DFT results

| compound | space group | functional | V/N [Å³/atom] |
|---|---|---|---|
| LaCo4 | I4/mmm | r2SCAN | 16 |
| LiMgHf2Rh4 | R-3m | r2SCAN | 15 |
| Ba5Ga | P4/mmm | r2SCAN | 55 |
| LaZrSb3 | Pbcm | r²SCAN+rVV10 | 28 |